{"formula": "InGaNAs", "sg": "P3m1", "xc": "DFT (r2SCAN)", "DOS within ~0.2 eV of E_F [states/eV per atom]": 0.081}
{"formula": "Al2AsSb", "sg": "P3m1", "case": "uniaxially strained by +2% along [0001]", "xc": "HSE06+SOC", "computed E_g [eV]": 0.70}